Computed values

1. Li2ClI (space group R-3m): DFT-PBE a-axis lattice constant 3.987 angstrom, c-axis length 19.35 angstrom
2. ordered Mg0.5Zn0.5O (space group P4/mmm): DFT-PBE a-axis lattice constant 3.040 angstrom, c-axis length 4.290 angstrom
3. InGa3Al2N6 (space group Cm), C_{N} defect (site 1 of 6), substituted fraction x = 1/12: DFT-PBE a-axis lattice constant 17.12 angstrom, lattice constant b 3.230 angstrom, c-axis length 5.264 angstrom, mean dopant-site bond length (CN = 4) 2.046 angstrom, change in average atomic volume 0.922 %
4. 2H-silicon carbide (space group P63mc), As_{C} defect, substituted fraction x = 1/18: DFT-r2SCAN a-axis lattice constant 3.123 angstrom, c-axis length 5.104 angstrom, mean dopant-site bond length (CN = 4) 2.217 angstrom, change in average atomic volume 4.365 %
5. ilmenite potassium metaantimonate, Sn_{Sb} defect, substituted fraction x = 1/8: DFT-PBE a-axis lattice constant 5.511 angstrom, c-axis length 18.51 angstrom, mean dopant-site bond length (CN = 6) 2.104 angstrom, change in average atomic volume 0.708 %
6. HfC (hafnium monocarbide) (space group P63mc), B_{C} defect (5-fold site), substituted fraction x = 1/16: DFT-PBEsol a-axis lattice constant 3.791 angstrom, c-axis length 9.304 angstrom, mean dopant-site bond length (CN = 5) 2.278 angstrom, change in average atomic volume 1.896 %
7. ordered Sn0.5Ge0.5Se2 (space group I-4), with +0.8% equibiaxial strain applied parallel to (001): DFT-PBEsol a-axis lattice constant 5.872 angstrom, c-axis length 9.995 angstrom
8. Na3Ag2F5 (space group Immm): DFT-PBE a-axis lattice constant 3.378 angstrom, lattice constant b 4.851 angstrom, c-axis length 17.43 angstrom, theoretical density 4.414 g/cc, mean nearest-neighbor separation 2.375 angstrom, shortest interatomic distance 2.311 angstrom
9. CrO3 (space group Ama2), V substituting for Cr, 1 in 8: PBE+D3(BJ) a-axis lattice constant 5.776 angstrom, lattice constant b 8.588 angstrom, c-axis length 4.719 angstrom, mean dopant-site bond length (CN = 4) 1.730 angstrom, change in average atomic volume -0.619 %
10. MgSc2GeO6 (space group P21/c): DFT-r2SCAN a-axis lattice constant 5.011 angstrom, lattice constant b 5.329 angstrom, c-axis length 8.967 angstrom
11. TaIrSi (space group Pnma), Pt_{Ir} defect, substituted fraction x = 1/8: DFT-PBEsol a-axis lattice constant 6.377 angstrom, lattice constant b 3.774 angstrom, c-axis length 7.281 angstrom, mean dopant-site bond length (CN = 4) 2.437 angstrom, change in average atomic volume 0.243 %
12. MgHgSeTe (space group P3m1): DFT-PBEsol a-axis lattice constant 4.448 angstrom, c-axis length 7.215 angstrom, theoretical density 5.796 g/cc, mean nearest-neighbor separation 2.650 angstrom, shortest interatomic distance 2.572 angstrom
13. HfNbC2 (space group R-3m): DFT-PBE a-axis lattice constant 3.220 angstrom, c-axis length 15.83 angstrom, theoretical density 10.36 g/cc, mean nearest-neighbor separation 2.268 angstrom, shortest interatomic distance 2.257 angstrom
14. FeB-type titanium monosilicide, Bi_{Si} defect, doped with 25% bismuth: DFT (LDA) a-axis lattice constant 6.788 angstrom, lattice constant b 3.699 angstrom, c-axis length 5.092 angstrom, mean dopant-site bond length (CN = 9) 2.798 angstrom, change in average atomic volume 12.47 %
15. ferroelectric lithium tantalate (space group R3c): DFT-PBE a-axis lattice constant 5.192 angstrom, c-axis length 13.92 angstrom, theoretical density 7.232 g/cc, mean nearest-neighbor separation 1.952 angstrom, shortest interatomic distance 1.923 angstrom [lab value: a = 5.153, c = 13.755 Å (rhombohedral), density 7.454 g/cm³ (trigonal, 298 K, X-ray density)]
16. CsMnI3 (cesium manganese iodide) (space group P63/mmc), K_{Cs} defect, substituted fraction x = 1/6: DFT-PBE a-axis lattice constant 8.337 angstrom, c-axis length 6.954 angstrom, mean dopant-site bond length (CN = 12) 4.195 angstrom, change in average atomic volume -1.067 %
17. Ta2Si (ditantalum silicide) (space group I4/mcm), Ga_{Si} defect, substituted fraction x = 1/8: DFT-PBE a-axis lattice constant 6.206 angstrom, c-axis length 5.096 angstrom, mean dopant-site bond length (CN = 10) 2.653 angstrom, change in average atomic volume 0.633 %
18. ordered CdS0.5Se0.5 (space group P4/mmm): DFT-PBEsol a-axis lattice constant 3.898 angstrom, c-axis length 5.524 angstrom
19. ordered AlP0.5As0.5 (space group P-4m2), Se_{As} defect, substituted fraction x = 1/8: DFT-PBE a-axis lattice constant 3.956 angstrom, c-axis length 5.644 angstrom, mean dopant-site bond length (CN = 4) 2.565 angstrom, change in average atomic volume -0.310 %
20. WTiMoS6 (space group Cm): PBE+D3(BJ) a-axis lattice constant 14.97 angstrom, lattice constant b 3.190 angstrom, c-axis length 6.956 angstrom, theoretical density 5.517 g/cc, mean nearest-neighbor separation 2.391 angstrom, β angle of the conventional unit cell 109.6 °
21. Hf3Ti2MoN6 (space group Pm), Cl_{N} defect (next to 1 Hf, 2 Mo and 3 Ti), doped with 8.33% chlorine: DFT-r2SCAN a-axis lattice constant 5.500 angstrom, lattice constant b 3.145 angstrom, c-axis length 7.769 angstrom, mean dopant-site bond length (CN = 6) 2.510 angstrom, change in average atomic volume 4.891 %
22. TiSi3C4 (space group R3m): DFT-PBEsol a-axis lattice constant 3.128 angstrom, c-axis length 31.18 angstrom
23. MgCdZnO3 (space group Cm): DFT-PBEsol a-axis lattice constant 12.32 angstrom, lattice constant b 3.347 angstrom, c-axis length 7.975 angstrom, β angle of the conventional unit cell 105.2 °
24. Mo2SSeTe2 (space group Cm): rVV10 a-axis lattice constant 27.72 angstrom, lattice constant b 3.440 angstrom, c-axis length 5.938 angstrom, β angle of the conventional unit cell 100.9 °